DFT results

PdGeS3 (C2/m), Sb on Ge's site; r2SCAN+rVV10 with HSE06 band edges; (1+/0) level relative to the valence band maximum 1.28 eV; (1+/0) level's depth below the conduction band minimum 0.95 eV; (0/1-) level relative to the valence band maximum 1.71 eV; (0/1-) level's depth below the conduction band minimum 0.51 eV
Sc3Se (Cmcm), (001) facet, half a plane of ScSe termination above Sc; DFT (r2SCAN); mean of the two principal surface stresses (tension positive) 0.5 N/m